formula  case  functional  breaking Si-F bond distance at the TS [angstrom]  magnitude of the TS imaginary frequency with the slab atoms held fixed [cm^-1]  net adsorbate charge at the transition state from Bader analysis [e]  zero-point energy correction to the forward activation energy [eV]
SiF4* dissociation into SiF3* and F* on Si-terminated NbSi2(10-12) with 5.2 preadsorbed Cl atoms per nm²  cell cross-section 1.53 nm^2  rev-vdW-DF2  1.71  61  -0.40  -0.04